Simulation summary

[harmonic transition-state theory on r²SCAN+rVV10//rev-vdW-DF2] MoSi2(110) surface step SiFI(a) → SiI(a) + F(a) (tetragonal phase, Mo/Si-terminated) (remark: the same calculation in rev-vdW-DF2 missed its lab check on barriers; only an estimate, as no saddle converged): log10 kf(200 °C) in s⁻¹ = 0.3, log10 kf(300 °C) in s⁻¹ = 2.5, log10 kf(400 °C) in s⁻¹ = 4.0, log₁₀(k_−1/s⁻¹), reverse step, per site with θ = 1 for each reacting adsorbate, T = 300 °C = 4.4